Computed values

Within OFR2, scheelite-type YVO4 in I41/a (+2.4% biaxial strain in the (100) plane) is found to have a harmonic mean of the directional hole effective masses of 2.256 m_0.
LiYBaTe3 in Cmcm was studied in TASK, where its harmonic mean of the directional hole effective masses equals 0.447 m_0.
thortveitite-type In2Si2O7 (P = 3 GPa) was studied in MGGAC (remark: doubtful), where its harmonic mean of the directional hole effective masses equals 2.358 m_0.
Rb2CdGeSe4 in I-4 was studied in LAK, where its harmonic mean of the directional hole effective masses equals 0.895 m_0 and its median optical transition energy E_med equals 5.826 eV.
Within PBEsol, Ta2O5 in Pbam is found to have a harmonic mean of the directional hole effective masses of 4.904 m_0.
Within r²SCAN+D3(BJ), C10H8P3O6V in C2 (remark: doubtful) is found to have a harmonic mean of the directional hole effective masses of 3.981 m_0.
Te2Se in P6_3mc was studied in LDA, where its harmonic mean of the directional hole effective masses equals 0.294 m_0.
C9H4BrN3S2 in P21/c was studied in mTASK, where its harmonic mean of the directional hole effective masses equals 4.844 m_0.
Within r²SCAN+D3(BJ), In3AlP3As in Cm (+1.2% biaxial strain in the (010) plane) is found to have a harmonic mean of the directional hole effective masses of 0.204 m_0.
Within r²SCAN, BiScBa2O6 in Fm-3m (remark: doubtful) is found to have a harmonic mean of the directional hole effective masses of 1.195 m_0.
C6H8FNSe2 in P4_1 was studied in r²SCAN+D3(BJ)-ATM, where its harmonic mean of the directional hole effective masses equals 2.571 m_0.
WTe2 in P-6m2 was studied in rev-vdW-DF2 (remark: doubtful: two programs disagree under rev-vdW-DF2), where its harmonic mean of the directional hole effective masses equals 1.742 m_0.